HSE06@PBE run on Li4AgF5 (lithium silver fluoride) in C2/m, +1.5% (001) biaxial strain finished: calculated Eg^dir = 4.910 eV